DFT results

intermediate complex in the ligand exchange WBr5 + AlH(CH3)2 → WHBr4 + Al(CH3)2Br in the gas phase, doublet, with both the old and the new bonds, off the path | ωB97X-V | W–Al bond length (additional bond between the reactants): 3.26 Å | W–Al Mayer BO (additional inter-reactant bond): 0.13 | Hirshfeld fragment charge (first reactant): -0.03 e | sum of atomic spin populations over the first reactant: 1.00